Simulation summary

* cubic CuIr2S4, -3% biaxial strain in the (001) plane: PBE energy relative to the unstrained cell 18.18 meV/atom, mean in-plane stress, positive in tension -5.608 GPa
* KBa4Sb3O (I4/mcm), -1.5% biaxial strain in the (010) plane: PBE energy relative to the unstrained cell 2.720 meV/atom, mean in-plane stress, positive in tension -0.795 GPa
* Ti6IrAu (Pm-3), +1.5% uniaxial strain along [001]: PET-MAD-S 1.6 (machine-learned potential) energy relative to the unstrained cell 1.774 meV/atom, uniaxial stress, positive in tension 2.369 GPa
* Si2CGe (Pmn21), +1.5% biaxial strain in the (001) plane, other dimensions held: PET-MAD-S 1.6 (machine-learned potential) energy relative to the unstrained cell 5.597 meV/atom, mean in-plane stress, positive in tension 3.926 GPa
* Ge3Si3N8 (R-3m), +2.4% uniaxial strain along [1-100]: PET-OMat-S (machine-learned potential) energy relative to the unstrained cell 8.295 meV/atom, uniaxial stress, positive in tension 11.64 GPa
* GdScO3 (Pnma), -1.5% biaxial strain in the (001) plane, other dimensions held: SevenNet-0 (machine-learned potential) energy relative to the unstrained cell 6.705 meV/atom, mean in-plane stress, positive in tension -5.762 GPa
* HfTi3O8 (Cm), +1.2% biaxial strain in the (010) plane: GFN1-xTB (tight binding) energy relative to the unstrained cell 1.908 meV/atom, mean in-plane stress, positive in tension 2.132 GPa
* In2BSb3 (Imm2), -1.2% uniaxial strain along [001]: PET-MAD-S 1.6 (machine-learned potential) energy relative to the unstrained cell 0.677 meV/atom, uniaxial stress, positive in tension -0.668 GPa
* BaPbSn2O6 (P4/mmm), +1.2% shear strain between [100] and [001]: MACE-MPA-0 (machine-learned potential) energy relative to the unstrained cell 0.499 meV/atom, shear stress 0.930 GPa
* 2H-AlN, +1.5% biaxial strain in the (0001) plane, other dimensions held: SevenNet-l3i5 (machine-learned potential) energy relative to the unstrained cell 7.283 meV/atom, mean in-plane stress, positive in tension 7.091 GPa
* wolframite-type ScTaO4 (P2/c), -4.5% biaxial strain in the (001) plane, other dimensions held: BLYP energy relative to the unstrained cell 64.82 meV/atom, mean in-plane stress, positive in tension -20.61 GPa
* TaNbN2 (P-6), -1% biaxial strain in the (0001) plane: PBEsol energy relative to the unstrained cell 4.877 meV/atom, mean in-plane stress, positive in tension -6.740 GPa
* InGaPAs (Pmm2), +0.5% biaxial strain in the (100) plane: PBE energy relative to the unstrained cell 0.447 meV/atom, mean in-plane stress, positive in tension 0.597 GPa
* Cd3SSe2 (Cm), -1.5% uniaxial strain along [001], other dimensions held: Stillinger-Weber (force field) energy relative to the unstrained cell 2.063 meV/atom, uniaxial stress, positive in tension -1.661 GPa
* Zn3SSeTe (Cm), -0.8% uniaxial strain along [010]: Stillinger-Weber (force field) energy relative to the unstrained cell 0.503 meV/atom, uniaxial stress, positive in tension -0.887 GPa
* Hf2TiSiO8 (I-4m2), +1.2% shear strain between [110] and [001]: PET-OMAD-S (machine-learned potential) energy relative to the unstrained cell 0.271 meV/atom, shear stress 0.672 GPa
* Cs2SnBr2I4 (Imm2), +1.6% uniaxial strain along [001], other dimensions held: PBE energy relative to the unstrained cell 0.368 meV/atom, uniaxial stress, positive in tension 0.176 GPa
* ScGaP2O8 (P-4), +1% biaxial strain in the (001) plane: PBE (remark: doubtful: it includes the strain energy of another functional's geometry) energy relative to the unstrained cell -0.692 meV/atom
* Mg2SiSe6S, ultrathin sheet, -0.75% biaxial strain in its plane: PBE (remark: doubtful: the cells may differ in a second way, such as a distortion that only some of them made, so their differences needn't come from the stated change) energy relative to the unstrained cell 27.36 meV/atom, mean in-plane stress, positive in tension 1.921 N/m
* Ba2SrTi3O9 (P4mm), +3% biaxial strain in the (100) plane, other dimensions held: MACE-MPA-0 (machine-learned potential) energy relative to the unstrained cell 16.66 meV/atom, mean in-plane stress, positive in tension 6.166 GPa
* CaMg2Bi2 (P-3m1), -1% uniaxial strain along [1-100]: r2SCAN energy relative to the unstrained cell 0.629 meV/atom, uniaxial stress, positive in tension -0.655 GPa
* Ti8Si5Ge3 (C2/m), -3% biaxial strain in the (100) plane: PBE energy relative to the unstrained cell 18.40 meV/atom, mean in-plane stress, positive in tension -6.876 GPa
* AuInSn (Amm2), +1% uniaxial strain along [001]: PET-OMAD-S (machine-learned potential) energy relative to the unstrained cell 0.244 meV/atom, uniaxial stress, positive in tension 0.327 GPa
* Sc5InN6 (C2/m), +1% biaxial strain in the (100) plane: PBEsol energy relative to the unstrained cell 3.024 meV/atom, mean in-plane stress, positive in tension 4.430 GPa